compound	space group	case	method	result
hexagonal TlInCo4	No. 187	under 4 GPa	LDA	N(E) within ~0.2 eV of EF 1.773 states/eV per atom; near-EF spin polarization -66.27 %; maximum local spin moment 1.257 Bohr magnetons
tetragonal WGe2	No. 139	-0.75% [001] uniaxial strain	PBE+SOC	N(E) within ~0.2 eV of EF 0.259 states/eV per atom; average electron speed at the Fermi level 4.410 10⁵ m/s